Simulation summary

Zn3CdSSe2Te [P1], +1.6% uniaxial strain along [001], other dimensions held; r²SCAN; E_strain: 1.907 meV atom⁻¹; σ_uniaxial (tensile > 0): 1.528 GPa
chalcopyrite CuInSe2 [I-42d], +0.8% biaxial strain in the (110) plane; r2SCAN+rVV10; E_strain: 1.012 meV atom⁻¹; mean biaxial stress (tension positive): 0.832 GPa
KTaO3 [Pm-3m], +3.6% shear strain between [001] and [110]; rev-vdW-DF2; E_strain: 5.216 meV atom⁻¹; shear stress: 3.606 GPa
O3-NaCoO2, +1% biaxial strain in the (0001) plane; GGA-PBEsol; E_strain: 2.023 meV atom⁻¹
Co3Al2Ge2 [Immm], +1% biaxial strain in the (100) plane, other dimensions held; CHGNet 0.3.0 (machine-learned potential); E_strain: 2.162 meV atom⁻¹; mean biaxial stress (tension positive): 2.648 GPa
chalcopyrite ZnGeAs2 [I-42d], +1.2% biaxial strain in the (001) plane; r²SCAN; E_strain: 2.237 meV atom⁻¹; mean biaxial stress (tension positive): 1.303 GPa
CdSiP2 [I-42d], +0.5% uniaxial strain along [100]; PET-OMAD-S (machine-learned potential); E_strain: 0.144 meV atom⁻¹; σ_uniaxial (tensile > 0): 0.405 GPa
HgCd4STe4 [R3m], +1.6% biaxial strain in the (0001) plane; r2SCAN+SOC; E_strain: 3.862 meV atom⁻¹; mean biaxial stress (tension positive): 1.152 GPa
3R graphite (C), -0.8% biaxial strain in the (0001) plane; DFT-LDA; E_strain: 4.626 meV atom⁻¹; mean biaxial stress (tension positive): -10.87 GPa
wolframite InTaO4 [P2/c], -0.5% biaxial strain in the (001) plane; vdW-DF3-opt1; E_strain: 0.690 meV atom⁻¹; mean biaxial stress (tension positive): -1.453 GPa
AlAsSiSe [P3m1], +2% uniaxial strain along [11-20]; DFT-LDA; E_strain: 2.791 meV atom⁻¹; σ_uniaxial (tensile > 0): 1.916 GPa
Ti6Ga2C [P4/mmm], +2% uniaxial strain along [001], other dimensions held; PET-MAD-S 1.6 (machine-learned potential); E_strain: 2.575 meV atom⁻¹; σ_uniaxial (tensile > 0): 2.678 GPa
ZnTe [F-43m], -1.6% uniaxial strain along [111]; GGA-PBEsol; E_strain: 1.890 meV atom⁻¹; σ_uniaxial (tensile > 0): -1.296 GPa
cubic CsK2Sb, -3% biaxial strain in the (001) plane, other dimensions held; PET-OMat-S+D3(BJ) (machine-learned potential); E_strain: 8.149 meV atom⁻¹; mean biaxial stress (tension positive): -1.185 GPa
δ-WN [P-6m2], +5.4% shear strain between [1-100] and [11-20]; PET-OMat-S (machine-learned potential); E_strain: 19.54 meV atom⁻¹; shear stress: 10.66 GPa
SrLi2GeS2Se2 [C2], +2% biaxial strain in the (001) plane; GGA-PBEsol; E_strain: 4.461 meV atom⁻¹; mean biaxial stress (tension positive): 1.588 GPa
TiNBr [R-3m], -2% uniaxial strain along [11-20]; r2SCAN+D3(BJ); E_strain: 3.006 meV atom⁻¹; σ_uniaxial (tensile > 0): -3.031 GPa
coesite (SiO2) [C2/c], +0.5% biaxial strain in the (010) plane; vdW-DF3-opt1; E_strain: 0.376 meV atom⁻¹; mean biaxial stress (tension positive): 1.185 GPa
MgRhZn [Amm2], +1% biaxial strain in the (100) plane; PET-OMAD-S (machine-learned potential); E_strain: 2.004 meV atom⁻¹; mean biaxial stress (tension positive): 2.186 GPa
wolframite-type MgWO4 [P2/c], +1.6% biaxial strain in the (001) plane; GGA-PBEsol; E_strain: 4.169 meV atom⁻¹; mean biaxial stress (tension positive): 3.691 GPa
ordered Ga0.8Al0.2P0.8Sb0.2 [Imm2], -2% biaxial strain in the (001) plane; GFN1-xTB (tight binding); E_strain: 6.067 meV atom⁻¹; mean biaxial stress (tension positive): -2.146 GPa
Pt3Au2Cu [P-3m1], -1.5% uniaxial strain along [1-100], other dimensions held; EAM (force field); E_strain: 3.415 meV atom⁻¹; σ_uniaxial (tensile > 0): -4.976 GPa
MgCN2 [R-3m], +3% uniaxial strain along [0001]; r²SCAN; E_strain: 11.17 meV atom⁻¹; σ_uniaxial (tensile > 0): 11.29 GPa
beta-Ga2O3 [C2/m], -4.5% biaxial strain in the (001) plane; GGA-PBEsol; E_strain: 40.03 meV atom⁻¹; mean biaxial stress (tension positive): -11.83 GPa